DFT results

| Crystal | Symmetry | Theory | Calculated smallest direct gap [eV] | Bandgap calculated with spin–orbit coupling (SOC) [eV] |
|---|---|---|---|---|
| C14H14O5 | P-1 | hybrid DFT (HSE06) | 2.85 | 2.85 |